Compound; Symmetry; Functional; Number of 5p electrons per barium atom in filled states; Centroid of the occupied Ba 5p PDOS (E_VBM = 0) [eV]; Number of 5d electrons per mercury atom in filled states; Centroid of the occupied Hg 5d PDOS (E_VBM = 0) [eV]; Number of 3p electrons per phosphorus atom in filled states; Centroid of the occupied P 3p PDOS (E_VBM = 0) [eV]
BaHgP2O7; P-1; r2SCAN; 6.0; -10.31; 9.9; -4.62; 1.1; -5.33